Simulation summary

r2SCAN gives gold replacing silver (Au_Ag) in silver mercury selenide Ag2HgSe2 (P-1) (site fraction 1/14) a calculated largest spacing between adjacent energy levels near the Fermi level of 0.884 eV and a calculated HOMO-LUMO energy gap ΔE_HL of 0.884 eV.
HSE06 gives In4Ga2P5As (Pm) a calculated largest spacing between adjacent energy levels near the Fermi level of 1.312 eV and a calculated HOMO-LUMO energy gap ΔE_HL of 1.312 eV.
mBEEF predicts that nickel replacing gold (Ni_Au) (next to 9 Au and 1 In) in Au5In intermetallic (P4/mmm) (site fraction 1/20) has a DOS near E_F (about ±0.4 eV) of 0.371 states/eV per atom.
HSE06 gives a (11-20) slab of LaPdCuGa intermetallic (R3m) (t_film = 4.3 Å) a calculated VBM–CBM gap of 0.0 eV.
HSE12 predicts that the ordered MgSe0.5Te0.5 (11-20) surface (R3m) (t_film = 19.7 Å) has a calculated smallest valence-to-conduction band gap at the same k-point of 3.184 eV.
MACE-MPA-0 (machine-learned potential) predicts that oxygen replacing nitrogen (O_N) (next to 3 Hf and 3 Sc) in scandium hafnium tantalum nitride Sc4Hf3TaN8 (R-3m) (site fraction 1/16) has a substitution energy of -1.7 eV.
HSE06 predicts that La4AgGa intermetallic (P4/mcc) has a DOS near E_F (about ±0.4 eV) of 1.020 states/eV per atom.
PBEsol predicts that a (100) slab of praseodymium manganese germanide PrMnGe (P4/nmm) (t_film = 8.0 Å) has a calculated VBM–CBM gap of 0.0 eV.
LDA gives the (001) surface of Ti2Nb (I4/mmm) (4.4 Å film) a workfunction of 3.5 eV.
HSE12s gives ordered Ga0.125Al0.875N (Amm2) a calculated largest spacing between adjacent energy levels near the Fermi level of 4.527 eV and a calculated HOMO-LUMO energy gap ΔE_HL of 4.527 eV.
SCAN0 gives silicon replacing arsenic (Si_As) in ordered Ba0.5Ca0.5As (P-6m2) (site fraction 1/16) (remark: doubtful) a calculated largest spacing between adjacent energy levels near the Fermi level of 0.621 eV and a calculated HOMO-LUMO energy gap ΔE_HL of 0.621 eV.
PET-MAD-S 1.6 (machine-learned potential) gives Sc10BC (C2/m) a formation energy per atom of -0.1 eV/atom.
r²SCAN+rVV10 gives a neutral missing germanium atom (v_Ge) in strontium nickel germanide SrNiGe2 (R-3m) (32-atom supercell, elemental reference states) a formation energy of 1.6 eV.
DSH predicts that ordered Rb2Cd0.5Zn0.5Sn (C2/m) has a calculated largest spacing between adjacent energy levels near the Fermi level of 0.861 eV and a calculated HOMO-LUMO energy gap ΔE_HL of 0.861 eV.
PBEsol predicts that Sc3IrGa5 (P-62m) has a calculated VBM–CBM gap of 0.0 eV.
PBEsol gives the cesium strontium tin sulfide Cs2SrSn2S4 (C2/m) a compression modulus of 24 GPa.